Computed values

compound  symmetry  theory  result
CaGeO3  C2/c  DFT-r2SCAN  √⟨u²⟩ per Cartesian component for Ca at 298 K 0.088 Å; √⟨u²⟩ per Cartesian component for Ge at 298 K 0.072 Å; √⟨u²⟩ per Cartesian component for O at 298 K 0.095 Å
SrSnB2S6  R-3, No. 148  DFT-r2SCAN  √⟨u²⟩ per Cartesian component for Sr at 298 K 0.131 Å; √⟨u²⟩ per Cartesian component for Sn at 298 K 0.106 Å; √⟨u²⟩ per Cartesian component for B at 298 K 0.111 Å; √⟨u²⟩ per Cartesian component for S at 298 K 0.138 Å
NiGa2CrO6  C2/c, No. 15  r2SCAN+U  √⟨u²⟩ per Cartesian component for Ni at 298 K 0.065 Å; √⟨u²⟩ per Cartesian component for Ga at 298 K 0.065 Å; √⟨u²⟩ per Cartesian component for Cr at 298 K 0.059 Å; √⟨u²⟩ per Cartesian component for O at 298 K 0.075 Å
ZnFeF4  Cmmm, No. 65  r2SCAN+U  √⟨u²⟩ per Cartesian component for Zn at 298 K 0.088 Å; √⟨u²⟩ per Cartesian component for Fe at 298 K 0.083 Å; √⟨u²⟩ per Cartesian component for F at 298 K 0.111 Å
BaGaGeH  P3m1, No. 156  DFT-r2SCAN  √⟨u²⟩ per Cartesian component for Ba at 298 K 0.097 Å; √⟨u²⟩ per Cartesian component for Ga at 298 K 0.092 Å; √⟨u²⟩ per Cartesian component for Ge at 298 K 0.094 Å; √⟨u²⟩ per Cartesian component for H at 298 K 0.152 Å
CoSbS  P213, No. 198  DFT-r2SCAN  √⟨u²⟩ per Cartesian component for Co at 298 K 0.060 Å; √⟨u²⟩ per Cartesian component for Sb at 298 K 0.062 Å; √⟨u²⟩ per Cartesian component for S at 298 K 0.066 Å
RbK2TlI4  P2/m, No. 10  r2SCAN+rVV10  √⟨u²⟩ per Cartesian component for Rb at 298 K 0.184 Å; √⟨u²⟩ per Cartesian component for K at 298 K 0.187 Å; √⟨u²⟩ per Cartesian component for Tl at 298 K 0.194 Å; √⟨u²⟩ per Cartesian component for I at 298 K 0.185 Å
ordered ZrSe1.5S0.5  Pmn21, No. 31  r2SCAN+rVV10  √⟨u²⟩ per Cartesian component for Zr at 298 K 0.101 Å; √⟨u²⟩ per Cartesian component for Se at 298 K 0.093 Å; √⟨u²⟩ per Cartesian component for S at 298 K 0.093 Å
TiPtGa  P63/mmc, No. 194  DFT-r2SCAN  √⟨u²⟩ per Cartesian component for Ti at 298 K 0.080 Å; √⟨u²⟩ per Cartesian component for Pt at 298 K 0.076 Å; √⟨u²⟩ per Cartesian component for Ga at 298 K 0.083 Å
KPuO2(CO3)  P63/mmc, No. 194  DFT-r2SCAN  √⟨u²⟩ per Cartesian component for K at 298 K 0.140 Å; √⟨u²⟩ per Cartesian component for Pu at 298 K 0.083 Å; √⟨u²⟩ per Cartesian component for C at 298 K 0.100 Å; √⟨u²⟩ per Cartesian component for O at 298 K 0.118 Å
V2CP MAX phase  P63/mmc, No. 194  DFT-r2SCAN  √⟨u²⟩ per Cartesian component for V at 298 K 0.054 Å; √⟨u²⟩ per Cartesian component for C at 298 K 0.059 Å; √⟨u²⟩ per Cartesian component for P at 298 K 0.056 Å
LaCuGa3  I4mm, No. 107  DFT-r2SCAN  √⟨u²⟩ per Cartesian component for La at 298 K 0.080 Å; √⟨u²⟩ per Cartesian component for Cu at 298 K 0.093 Å; √⟨u²⟩ per Cartesian component for Ga at 298 K 0.092 Å